{"compound": "lutetium monosilicide", "space_group": "Cmcm", "system": "off-center Cl on the Lu site", "method": "LAK + defect scattering theory", "remark": "not checked against measurements", "Δρ_0,avg/c in the dilute limit [μΩ cm per at.%]": 54.6}
{"compound": "Pca2₁ HfO2 with Al on 3.12% and Nb on 3.12% of the cation sites", "system": "fully relaxed, one Hf30AlNbO64 SQS, lowest unconstrained polarization switching pathway found for 32 f.u.", "method": "GGA-PBEsol", "remark": "not checked against measurements", "energy barrier for polarization reversal [meV per formula unit]": 56.5}
{"compound": "GaK", "space_group": "Pnma", "system": "r²SCAN geometry, b < c < a setting", "method": "r2SCAN + SOC", "ballistic conductance per unit area across the (111) plane [×10¹⁵ S/m²]": 0.205}
{"compound": "amorphous InGaZnO4 with one added Sb atom", "system": "ε_F = E_g/2, referenced to the VBM", "method": "DD-PBE0 on r2SCAN geometries", "remark": "not checked against measurements; a learned potential made the glass; the cell was lower at charge +3 and +4, which isn't counted", "thermodynamically stable charge state [e]": 5}
{"compound": "gaseous Si(vinyl)2", "system": "name: divinylsilicon", "method": "ωB97M-V//ωB97X-D3(BJ)", "ground-state 2S + 1 value": 1}
{"compound": "α-quartz silicon(IV) oxide", "system": "Mg–Sn defect pair (Mg(Si)–Sn(Si)), μ_tot(q = 0) = 0 μB, μ_tot(q = -1) = 1 μB", "method": "DD-r2SCAN", "remark": "it has rearranged away from the named sites", "acceptor ionization energy (0/-) [eV]": 4.62, "(0/-) acceptor level below the conduction band [eV]": 5.96}
{"compound": "Ru(0001), with a quarter layer of O in hcp hollows (2×2)", "system": "etch step *Ru + *OH + HBr(g) → *Ru-Br + H2O(g) (HBr turning OH into H2O; once the site has reacted with 1 HBr), 1.01 nm^2 surface supercell", "method": "r2SCAN+rVV10", "remark": "the reference surface relaxed to a lower form; the saddle covers only a later part of the step; the saddle may be that of another motion", "ZPE correction to E_a, referenced to the start of the path [eV]": 0.00, "difference in zero-point vibrational energy between the transition state and the separated reactants [eV]": 0.18}
{"compound": "SiHMe3 adsorbed on β-Si3N4(0001) with 6.0 OH and 6.0 NH per nm²", "system": "molecularly adsorbed at 0.67 per nm²", "method": "r2SCAN+rVV10", "remark": "not checked against measurements; the surface is metastable, as it has a lower form", "electronic adsorption energy ΔE_ads, exothermic negative [eV]": -0.58}
{"compound": "SnIrLu", "space_group": "P-62m", "system": "relaxed using the r2SCAN functional", "method": "r2SCAN meta-GGA", "⟨v_F⟩ [×10⁵ m/s]": 4.99}
{"compound": "the reaction CH3C(O)CHC(CH2)O* → CH2C(O)CHC(CH2)O* + H* on Pt(111)", "method": "RPBE//rev-vdW-DF2", "remark": "not checked against measurements", "Δ_rE for separately adsorbed species [eV]": 0.34}
{"compound": "bare InP(110)", "system": "O atom (bonded to C, and to In of the surface; accepting an H bond from O) of intact adsorbed acetylacetone (enol), coverage 0.68 per nm²", "method": "HSE06 ΔSCF on r2SCAN+rVV10 geometries", "remark": "its lab check passed, but had no case like this; less sure, as electrons probably drifted into a level that the hole pulls down", "O 1s XPS peak position on a binding-energy scale zeroed at the adsorbate-free surface's vacuum level and calibrated with one measured line [eV]": 537.21}
{"compound": "cubic boron monoarsenide", "system": "Fe at the B position, charge 0, 1 unpaired e⁻, defect conc. 1E20/cm³, temp. 300 K, BTE-RTA", "method": "PBEsol (partly with r2SCAN force constants) + T-matrix and Boltzmann transport", "remark": "the same calculation in r2SCAN missed its lab check; leaves out scattering by the defect's spin or reorientation; rough, as its spin state depends on the k-points", "50% accumulation frequency of the lattice thermal conductivity [THz]": 5.2, "MFP at the 50% point of the phonon thermal conductivity accumulation function [nm]": 79}